Computed values

crystal & symmetry & case & method & remark & result & measured \\
\hline
Al₄As₄MgSe & R3m, rhombohedral & - & r2SCAN & - & enthalpy of formation -0.77 eV per atom & - \\
Ge₂TaW & Pm, monoclinic & - & HSE06 & - & computed electronic band gap 0.00 eV & - \\
HfMgSc & P4/nmm, tetragonal & - & HSE06 & - & enthalpy of formation -0.02 eV per atom & - \\
Cu₃Si (tricopper silicide) & P4/mmm, tetragonal & - & r2SCAN & - & room-temperature resistivity 5.6 μΩ·cm & Cu3Si (phase not stated): resistivity 53 μΩ cm (film, 293 K) \\
Cr₂Se₃ (chromium sesquiselenide) & R-3c, rhombohedral & - & r2SCAN & without LO-TO splitting & highest-frequency Γ mode without LO–TO splitting 275 cm-1 & - \\
As₄Ga₂In₅Sb₃ & R3m, rhombohedral & - & PET-OMAD-S (machine-learned potential) & - & modulus of rigidity (Hill average) 23.17 GPa; modulus of elasticity (Hill average) 60.06 GPa; C11 82.70 GPa; C12 32.46 GPa; C13 29.39 GPa; C33 94.95 GPa & - \\
AuCs₅O₂S & P4/mmm, tetragonal & - & LDA & without LO-TO splitting & highest-frequency Γ mode without LO–TO splitting 615 cm-1 & - \\
CsRbCu2BrCl3 & Cm & - & r²SCAN+rVV10 & doubtful: it includes the strain energy of another functional's geometry & enthalpy of formation -1.40 eV per atom & - \\
FeMo₂ & P-3m1, trigonal & P = 2.5 GPa & PBEsol & - & density of states N(E) averaged over approximately E_F ± 0.2 eV 0.862 states/eV per atom; spin polarisation near the Fermi level 31.69 %; largest local spin magnetic moment μ_spin 1.910 μ_B & - \\
BaHMgP & P6₃mc, hexagonal & (0001) plane strained biaxially by -3%, remaining dimensions unchanged & r2SCAN & - & mean distance to the closest neighbouring atom 2.233 angstrom; minimum first-shell distance around H 1.881 angstrom; maximum first-shell H–neighbour separation r_max 1.881 angstrom & - \\
MgTe₆Zn₅ & P3m1, trigonal & - & PBEsol & - & C13 26.83 GPa; C33 93.14 GPa; C44 15.75 GPa; ν_H 0.311; v_L (polycrystal) 3.712 km/s; isotropic aggregate V_S 1.943 km/s & - \\
AlB₃N₃P & Cm, monoclinic & - & PET-OMat-S (machine-learned potential) & - & softest optical mode frequency at q = 0 (negative if unstable) 167.6 cm-1 & - \\